Calculated properties

| Formula | Case | Theory | Remark | Encounter complex energy relative to the infinitely separated molecule and glass [eV] |
|---|---|---|---|---|
| amorphous Na2Si2O5 | reaction Si-O + HF → Si-F + H-O of one molecule with one Si-O bond, at one 1.61 Å bond picked as typical, with the attacked Si bonded to 4 O, and the leaving O to 2 Si at an angle of 162° to the bond | rev-vdW-DF2 on r²SCAN+rVV10 geometries | not checked against measurements; a learned potential made the glass; other bonds change too; the search is unsure in glasses with a metal | 0.05 |
| amorphous SnO2 | reaction Sn-O + NH3 → Sn-NH2 + H-O of one molecule with one Sn-O bond, at one 2.07 Å bond picked as typical, with the attacked Sn bonded to 5 O, and the leaving O to 3 Sn at angles of 113° and 128° to the bond | r²SCAN on r²SCAN+rVV10 geometries | not checked against measurements; a learned potential made the glass; other bonds change too; the search is unsure in glasses with a metal; includes a lasting rearrangement of the glass | 2.00 |
| amorphous phase of SrTiO3 | reaction Ti-O + H2 → Ti-H + H-O of one molecule with one Ti-O bond, for one 1.79 Å Ti–O bond chosen for a low-energy transition state, attacked Ti bonded to 5 O, leaving O bonded to 1 Ti and 3 Sr at 108°, 119° and 131° to that bond | r²SCAN on r²SCAN+rVV10 geometries | not checked against measurements; a learned potential made the glass; other bonds change too; the search is unsure in glasses with a metal | 0.46 |
| amorphous phase of TiSi2O6 | reaction Si-O + H2O → Si-OH + H-O of one molecule with one Si-O bond, for cleavage of one 1.64 Å bond chosen for its low final-state energy, with attack on Si bound to 4 O and the leaving O bridging 1 Si and 1 Ti at 140° | r²SCAN+rVV10 | not checked against measurements; a learned potential made the glass; other bonds change too; the search is unsure in glasses with a metal | -1.08 |